A neutral Ti-on-Cu antisite in Ti2Rh3Cu (space group P-3m1) (36-atom cell) was studied in DFT-PBEsol, where its density of electronic states g(E) within roughly 0.4 eV on either side of the Fermi level equals 0.713 states/eV per atom. Within DFT-r2SCAN, MgYCu4 (space group F-43m) is found to have a density of electronic states g(E) within roughly 0.4 eV on either side of the Fermi level of 0.428 states/eV per atom. Te substituting for Sb (next to 1 Mo, 1 P and 2 W) in WMoP2Sb2 (space group Cm) (25% Te) was studied in DFT-PBEsol, where its density of electronic states g(E) within roughly 0.4 eV on either side of the Fermi level equals 0.377 states/eV per atom. A neutral Rh-on-Co antisite in Rh3Co (space group P63/mmc) (24-atom cell) was studied in DFT-PBEsol, where its density of electronic states g(E) within roughly 0.4 eV on either side of the Fermi level equals 1.393 states/eV per atom, its spin polarisation in the vicinity of the Fermi level equals 6.21 %, its net spin magnetisation per cell equals 16.02 μ_B and its maximum atom-resolved spin moment equals 1.952 μ_B. A neutral N interstitial in Nb2Ti3C5 (space group R-3m, rhombohedral) (supercell size: 40 atoms) was studied in DFT-PBEsol, where its density of electronic states g(E) within roughly 0.4 eV on either side of the Fermi level equals 0.280 states/eV per atom. Within SCAN, a neutral V-on-Cr antisite (14-fold site) in V2Cr3 (space group I4/mmm) (25-atom cell) is found to have a density of electronic states g(E) within roughly 0.4 eV on either side of the Fermi level of 0.833 states/eV per atom. Within HISS, ZrTaIr6 (space group P4/mmm, tetragonal) is found to have a density of electronic states g(E) within roughly 0.4 eV on either side of the Fermi level of 0.288 states/eV per atom. Within DFT-HSE06, Hf substituting for Ti (3-fold site) in Ti3ZnC2 (space group P63/mmc) (1 in 24) is found to have a density of electronic states g(E) within roughly 0.4 eV on either side of the Fermi level of 0.304 states/eV per atom. Within DFT (LDA), Ca2AgCu4Ga3 (space group C222, orthorhombic) is found to have a density of electronic states g(E) within roughly 0.4 eV on either side of the Fermi level of 0.440 states/eV per atom. A neutral Nb vacancy in NbCrN (space group P4/nmm, tetragonal) (supercell size: 24 atoms) was studied in BLYP, where its density of electronic states g(E) within roughly 0.4 eV on either side of the Fermi level equals 0.460 states/eV per atom. Within DFT-HSE06, a neutral Au vacancy (next to 6 In and 3 Y) in YAuIn (space group P31m, trigonal) (supercell size: 27 atoms) is found to have a density of electronic states g(E) within roughly 0.4 eV on either side of the Fermi level of 0.370 states/eV per atom. Within DFT-PBEsol, Co replacing Rh in Mg3YRhNi7 (space group R3m, rhombohedral) (1 out of 4) is found to have a density of electronic states g(E) within roughly 0.4 eV on either side of the Fermi level of 0.927 states/eV per atom, a spin polarisation in the vicinity of the Fermi level of -5.17 %, a net spin magnetisation per cell of 2.451 μ_B and a maximum atom-resolved spin moment of 0.978 μ_B. Within DFT-HSE06, a neutral Nb-on-W antisite in TiW2NbSe8 (space group P-6m2, hexagonal) (supercell size: 36 atoms) is found to have a density of electronic states g(E) within roughly 0.4 eV on either side of the Fermi level of 0.297 states/eV per atom. Within DFT (LDA), Sc2AsTe (space group R-3m, rhombohedral) is found to have a density of electronic states g(E) within roughly 0.4 eV on either side of the Fermi level of 0.473 states/eV per atom. Within DFT (LDA), Zr4SiC2 (space group P21/m, monoclinic) is found to have a density of electronic states g(E) within roughly 0.4 eV on either side of the Fermi level of 0.506 states/eV per atom. Ga substituting for Zn (6-fold site) in Zn2VO4 (space group Imma) (1 in 8) was studied in DFT-PBEsol, where its density of electronic states g(E) within roughly 0.4 eV on either side of the Fermi level equals 0.373 states/eV per atom, its spin polarisation in the vicinity of the Fermi level equals 91.03 %, its net spin magnetisation per cell equals 4.998 μ_B and its maximum atom-resolved spin moment equals 1.002 μ_B.